According to HSE06-D3(BJ)//r²SCAN+rVV10, the reaction Ge2H6(g) + Cl* → GeH3* + GeH3Cl(g) (exchange with a surface group; the two bonds swap partners) at a surface Si atom that is rebonded to a step on Si(001)-(2×1)-Cl surface with SB steps (rebonded) (4.73 nm² simulation cell) (remark: not checked against measurements; other bonds change too; the product isn't quite the equation's) has a backward barrier from the adsorbed products of 0.78 eV. According to r²SCAN+rVV10, the etch step (*O)3Hf(OH) + HF(g) → (*O)3HfF + H2O(g) (HF replacing OH; Hf in place of the reacting Si atom) on α-cristobalite SiO2(101) at a single-silanol coverage of 4.9 groups/nm² (lateral cell size: 1.63 nm²) (remark: this method missed its lab check on barriers; a barrierless path may exist; a higher saddle may lie on the way; the saddle covers only a later part of the step; the saddle covers only part of the step) has a backward barrier from the surface-bound products of 0.05 eV. According to HSE06, a Si dangling bond (backed by two C and one N) near the interface of nitrided SiO2 on 4H-SiC(11-20) (0.6 Å into the 4H-SiC from interface 1, total charge 0, reaction: Si-H + HF → Si-F + H2) (remark: one path at one site in one model; an end point may not be fully relaxed; the products have a lower arrangement; not checked against measurements) has a barrier height for the reverse reaction of 1.82 eV and a ΔE_rxn of -0.53 eV. At the RPBE//r²SCAN+rVV10 level, the etch step *HfBr + HBr(g) → *HfBr-Br + H (on 1 O) (HBr splitting its H-Br bond; once the site has reacted with 1 HBr) on bare m-HfO2(-111) surface (in-plane supercell area: 1.31 nm2) (remark: not checked against measurements; the product isn't quite the equation's; the saddle may be that of another motion) shows an Ea,reverse relative to an intermediate of 0.55 eV. At the r2SCAN level, a silicon dangling bond back-bonded to three oxygen atoms near the interface of SiO2 with Si0.75Ge0.25(001) coherently strained to Si (3.6 Å into the amorphous SiO2 from interface 2, total charge 0, reaction: Si• + HCl → Si-Cl + H) (remark: one path at one site in one model; the released atom ends up bonded, not free; an end point may not be fully relaxed; more than one step, with one saddle converged; not checked against measurements) shows a barrier height for the reverse reaction of 1.75 eV. According to r²SCAN+rVV10, the reaction NH3(g) → NH2* + H* (dissociative adsorption; NH2 goes to the Ga atom and H to the N atom) at two bonded surface atoms (bare Ga and bare N) on clean GaN(10-10) surface (1.32 nm² simulation cell) (remark: this method missed its lab check on barriers; a state may be no true minimum) has an activation energy for the back reaction of 1.16 eV. According to HSE06-D3(BJ)//r²SCAN+rVV10, the ligand transfer O* + MoF6 → O-MoF5* + F*, which hands F to a top Al atom (originally bonded to 3 O) on bare α-Al2O3(0001) (1.37 nm² cell) (remark: not checked against measurements; other bonds change too) has an energy barrier for the back reaction of 2.10 eV. At the HSE06 level, a regular Si-O bond near the interface of HfO2/SiO2 on Si0.75Ge0.25(001) strained to Si (0.5 Å into the amorphous SiO2 from interface 1, the upper (001) face of Si0.75Ge0.25 against SiO2, total charge 0, reaction: Si-O + NH3 → Si-NH2 + H-O) (remark: one path at one site in one model; may include a change elsewhere in the stack; the products have a lower arrangement; not checked against measurements) shows a barrier height for the reverse reaction of 0.60 eV and a ΔE_rxn of 2.49 eV. At the rev-vdW-DF2//r²SCAN+rVV10 level, the reaction Si2Cl6 → SiCl3* + SiCl3* (dissociative adsorption; SiCl3 = trichlorosilyl) on bare β-Si3N4(0001) (computational cell spanning 1.50 nm^2) (remark: r2SCAN+rVV10 missed its lab check on barriers; other bonds change too) shows a backward energy barrier of 3.16 eV. At the HISS level, an O vacancy near the interface of amorphous SiO2 on amorphous InGaZnO4 (model 2) (5.3 Å into the amorphous SiO2 from interface 2, total charge +1, reaction: among the atoms of Si-H-Si, a step that breaks O-Si and Si-H and forms Si-Si and O-H) (remark: one path at one site in one model; a more direct path may be much lower; an end point may not be fully relaxed; may include a change elsewhere in the stack; more than one step, with one saddle converged; the products have a lower arrangement; not checked against measurements) shows a barrier height for the reverse reaction of 1.70 eV.